DFT results

formula, space group, system, functional, remark, result
ordered BiBr1.5Cl1.5, -, nanosheet, WC, -, computed band-gap energy 3.1 eV
rhombohedral ordered In0.5Ga0.5Se0.5Te0.5, R3m, "nanosheet, 1L", PBE+D3, doubtful, ionization potential (IP) 5.4 eV
(100)-oriented orthorhombic ordered Ga0.2Al0.8As surface, Imm2, 6.1-Å-thick slab, HSE06@PBE, -, EA 4.8 eV
orthorhombic SrPd2Ge2, Fmmm, -, PET-MAD-S 1.6 (machine-learned potential), -, volume per atom 20 Å³/atom
In3Al2As3Sb2, Cm, "neutral Al vacancy (next to 3 As and 1 Sb), 30-atom cell, from the pure elements", PBE, -, defect formation enthalpy ΔHf 3.0 eV
BaScGa8, C2/m, "(010) surface, 6.9 Å film", PBEsol, -, computed band-gap energy 0.0 eV
rhombohedral ordered Hf0.5Zr0.5Se2, R-3m, -, PBE, doubtful: it includes the strain energy of another functional's geometry, E_form -1.0 eV/atom
1T-SnSe2, P-3m1, "sheet, 5 layers", LDA, -, ionization potential (IP) 6.0 eV
tetragonal ordered HgS0.25Te0.75, I-42m, "I-on-S substitution, 1 in every 4 substituted", LDA, doubtful, substitution energy 0.0 eV
(0001)-oriented rhombohedral ordered W0.75Mo0.25 surface, R-3m, 4.6-Å-thick slab, PET-OMat-S (machine-learned potential), -, surface energy per unit area 3.4 J m-2
monoclinic PdNiSi2, P21/m, -, PBEsol, -, min. internuclear distance 2.269 Å
wurtzite-stannite Li2CdGeS4, -, -, PBEsol, -, E_form -0.9 eV/atom
(11-20)-oriented trigonal ScGaAlN3 surface, P3m1, 8.1-Å-thick slab, PBE, -, computed band-gap energy 1.8 eV
orthorhombic cadmium monosulfide, Imm2, "In-on-Cd substitution, -1% biaxial strain in the (110) plane, 1/16 doping", RPBE, -, substitution energy 0.9 eV
rhombohedral tetraboron carbide, -, "neutral missing C atom (2-fold site), in the carbon-rich limit, using a cell of 60 atoms", vdW-DF, doubtful: it includes the strain energy of another functional's geometry, defect formation enthalpy ΔHf -0.2 eV
(11-20)-oriented trigonal SrCd2Sb2 surface, P-3m1, 7.2-Å-thick slab, PBEsol, doubtful: it includes the strain energy of another functional's geometry, surface energy per unit area 0.6 J m-2